r²SCAN run on Si at the bcc Mo Σ13 (431)[-111] symmetric tilt boundary, solute on the Mo site 1.7 Å away from the interface plane, boundary area of 1.01 nm² per solute atom (remark: this method missed its lab check) finished: segregation energy ΔE_seg from a bulk Mo substitutional site (negative if bound) = -0.37 eV
rev-vdW-DF2 run on splitting of surface-bound TiCl3 into adsorbed TiCl2 and one chlorine adatom on the silicon-terminated (111) face of C54-structure TiSi2 precovered with 13.2 extra silicon atoms per square nanometer, slab cell with a surface area of 1.36 nm² (remark: this method missed its lab check on clean surfaces' barriers; the surface itself rearranges; an adsorbed state may be short-lived; the search may have missed a lower arrangement of the layer) finished: reverse reaction barrier with respect to separately adsorbed products = 0.82 eV
r2SCAN+rVV10 run on wurtzite GaN alloyed with Lu at 33.3% of the cation sites, (0001) film, -2% epitaxial strain, one Ga32Lu16N48 SQS supercell (remark: this method missed its lab check) finished: ε∞ (E ⊥ c) = 5.77, ε_∞,∥ = 5.93
r²SCAN run on oxygen vacancy occupied by one hydrogen atom in low-density amorphous InGaZnO4 (ρ = 4.75 g/cm³), charge state +1, H bonded to two In atoms (1.92 and 1.97 Å), closest O 2.69 Å away from H (remark: a learned potential made the glass; this method's wavenumbers just missed their lab check) finished: highest hydrogen mode frequency, harmonic = 1298 cm-1, Bader charge on H = -0.45 e